DFT results

We ran LAK on PdAuCu2Sn2 in Imma (remark: doubtful: it includes the strain energy of another functional's geometry) and found that its energy of mixing from PdCuSn and AuCuSn in the P4/nmm structure is 3.789 meV/atom.